We ran HISS on an O vacancy with added N near the interface of amorphous HfO2 on amorphous In2O3 (2.4 Å into the amorphous In2O3 from interface 1) (remark: one site in one model; a metastable level in HSE06; the glass itself may hold the carrier; includes a wider rearrangement of the stack; the same calculation in HSE06 missed its lab check) and found that its transition level above valence band of amorphous In2O3 (+4/+3) is 2.60 eV, its transition level above valence band of amorphous In2O3 (+3/+2) is 2.07 eV, its transition level above valence band of amorphous In2O3 (+2/+1) is 2.69 eV, its transition level above valence band of amorphous In2O3 (+1/0) is 2.77 eV and its transition level above valence band of amorphous In2O3 (0/-1) is 2.55 eV.